First-principles data

oxygen vacancy, amorphous InGaZnO₄, 3 K/ps cooling, mean over sites by HSE06 hybrid DFT (remark: a learned potential made the glass; not checked against measurements; the RPA puts such levels lower in energy; leaves out sites that trap nothing, so probably too deep for the whole film; some of its traps are shallow in r2SCAN, and may ionise in a larger cell) => (0/2+) defect level below the bottom of the conduction band -0.09 eV, thermodynamic transition level ε(+2/0) measured downwards from the CBM, after any downhill hop in each charge state -0.22 eV, EC − ε(+2/0), both charge states at one site 0.15 eV